{"compound": "4H-SiC with aluminum doping of 10^19.95 cm⁻³ for a growth temperature of 1900 °C and an anion share of 1", "method": "VASP (PBEsol with hybrid band edges)", "remark": "in holes, at the solubility limit", "log10 of the maximum achievable doping in cm⁻³": 17.52}
{"compound": "MoS2:Nb (N_Nb = 10^19 cm⁻³, T_growth = 700 °C, anion share = 0)", "method": "Our DFT code (r2SCAN)", "remark": "in holes, at the solubility limit", "log10 of the maximum achievable doping in cm⁻³": 19.73}
{"compound": "zinc-doped GaSb with a dopant concentration of 10^20.37 cm⁻³, annealed at 400 °C after growth at 700 °C, an anion share of 0.8 and a hydrogen partial pressure of 10^−1 bar", "method": "Our DFT code (r2SCAN)", "remark": "in holes, at the solubility limit", "log10 of the maximum achievable doping in cm⁻³": 20.81}
{"compound": "SnSe:Na (N_Na = 10^17.5 cm⁻³, T_growth = 350 °C, anion share = 1)", "method": "VASP (PBEsol with hybrid band edges)", "remark": "in holes, at the solubility limit", "log10 of the maximum achievable doping in cm⁻³": 19.62}